At the r2SCAN level, a Ga atom (bonded to 4 O; 3.58 Å from the defect) at an O vacancy holding one H (charge -1; as H on metal; the missing O was bonded to 3 Ga; nearest metals Ga at 2.1 Å, Ga at 2.2 Å, Ga at 2.3 Å, Ga at 3.1 Å and Ga at 3.7 Å) in amorphous In-Ga oxide (In:Ga = 1:5) (remark: not checked against measurements; a learned potential made the glass; metals trap two of the electrons, and in HSE06 such forms are almost never as stable as charge +1; includes a lasting rearrangement of the glass; without the cell's charged background, about 0.2 eV higher per unit of positive charge; with the core hole its sign may differ) shows an initial-state chemical shift of the Ga 1s binding energy from its mean in the defect-free film of 0.03 eV and an initial-state contribution to the Ga 1s binding energy shift, referenced to the same atom with no defect present of 0.10 eV.

According to r2SCAN, a Ga atom (bonded to 4 O; 2.42 Å from the defect) at interstitial H (charge +1; as a hydroxyl; nearest metals Zn at 2.3 Å, Ga at 2.4 Å, Zn at 2.8 Å, Zn at 2.9 Å and Zn at 3.1 Å) in low-density a-InGaZnO4 model with ρ = 5.53 g·cm⁻³ (remark: not checked against measurements; a learned potential made the glass; without the cell's charged background, about 0.2 eV higher per unit of positive charge; with the core hole its sign may differ) has an initial-state chemical shift of the Ga 1s binding energy from its mean in the defect-free film of 0.26 eV and an initial-state contribution to the Ga 1s binding energy shift, referenced to the same atom with no defect present of 0.41 eV.

According to r2SCAN, a Ga atom (bonded to 4 O; to 5 O without the defect; 2.98 Å from the defect) at interstitial H (charge -1; as H on metal; nearest metals Ga at 1.7 Å, In at 2.0 Å, In at 2.7 Å, Ga at 3.0 Å and In at 3.6 Å) in amorphous indium gallium oxide with an atomic In:Ga ratio of 1:1 (remark: not checked against measurements; a learned potential made the glass; usually not the lowest form at this charge; without the cell's charged background, about 0.2 eV higher per unit of positive charge; with the core hole its sign may differ) has an initial-state chemical shift of the Ga 1s binding energy from its mean in the defect-free film of -0.26 eV and an initial-state contribution to the Ga 1s binding energy shift, referenced to the same atom with no defect present of -0.17 eV.

At the r2SCAN level, a Ga atom (bonded to 4 O; 3.53 Å from the defect) at interstitial H (charge +1; as a hydroxyl; nearest metals In at 2.5 Å, In at 2.7 Å, Ga at 3.0 Å, In at 3.2 Å and In at 3.3 Å) in non-crystalline In–Ga–Zn oxide with [In]:[Ga]:[Zn] = 1:4:1 (remark: not checked against measurements; a learned potential made the glass; without the cell's charged background, about 0.2 eV higher per unit of positive charge; with the core hole its sign may differ) shows an initial-state chemical shift of the Ga 1s binding energy from its mean in the defect-free film of -0.05 eV and an initial-state contribution to the Ga 1s binding energy shift, referenced to the same atom with no defect present of 0.22 eV.

According to r2SCAN, a Ga atom (bonded to 5 O; 2.72 Å from the defect) at interstitial H (charge +1; as a hydroxyl; nearest metals In at 2.6 Å, Zn at 2.7 Å, In at 2.7 Å, Ga at 2.7 Å and In at 2.8 Å) in non-crystalline In–Ga–Zn oxide with [In]:[Ga]:[Zn] = 3:1:1 (remark: not checked against measurements; a learned potential made the glass; without the cell's charged background, about 0.2 eV higher per unit of positive charge; with the core hole its sign may differ) has an initial-state chemical shift of the Ga 1s binding energy from its mean in the defect-free film of -0.09 eV and an initial-state contribution to the Ga 1s binding energy shift, referenced to the same atom with no defect present of 0.10 eV.

According to r2SCAN, a Ga atom (bonded to 4 O; 3.26 Å from the defect) at an O vacancy holding one H (charge -1; as H on metal; the missing O was bonded to 4 In; nearest metals In at 2.0 Å, In at 2.1 Å, In at 2.2 Å, In at 2.8 Å and Ga at 3.3 Å) in amorphous indium gallium oxide with an atomic In:Ga ratio of 1:2 (remark: not checked against measurements; a learned potential made the glass; metals trap two of the electrons, and in HSE06 such forms are almost never as stable as charge +1; without the cell's charged background, about 0.2 eV higher per unit of positive charge; with the core hole its sign may differ) has an initial-state chemical shift of the Ga 1s binding energy from its mean in the defect-free film of 0.09 eV and an initial-state contribution to the Ga 1s binding energy shift, referenced to the same atom with no defect present of -0.07 eV.

At the r2SCAN level, a Ga atom (bonded to 4 O; 3.62 Å from the defect) at an O vacancy holding two H (charge +2; as one H on metal and a hydroxyl; the missing O was bonded to 3 Ga; nearest metals Ga at 1.8 Å, Ga at 1.8 Å, Ga at 2.6 Å, Ga at 3.1 Å and Ga at 3.5 Å) in amorphous Ga2O3 (remark: not checked against measurements; a learned potential made the glass; without the cell's charged background, about 0.2 eV higher per unit of positive charge; with the core hole its sign may differ) shows an initial-state chemical shift of the Ga 1s binding energy from its mean in the defect-free film of 0.17 eV and an initial-state contribution to the Ga 1s binding energy shift, referenced to the same atom with no defect present of 0.08 eV.

At the r2SCAN level, a Ga atom (bonded to 4 O; 3.20 Å from the defect) at interstitial H (charge +1; as a hydroxyl; nearest metals In at 2.7 Å, Ga at 2.9 Å, In at 2.9 Å, Ga at 3.2 Å and Ga at 3.3 Å) in amorphous In-Ga-Zn oxide (In:Ga:Zn = 1:2:1) (remark: not checked against measurements; a learned potential made the glass; includes a lasting rearrangement of the glass; without the cell's charged background, about 0.2 eV higher per unit of positive charge; with the core hole its sign may differ) shows an initial-state chemical shift of the Ga 1s binding energy from its mean in the defect-free film of 0.29 eV and an initial-state contribution to the Ga 1s binding energy shift, referenced to the same atom with no defect present of -0.01 eV.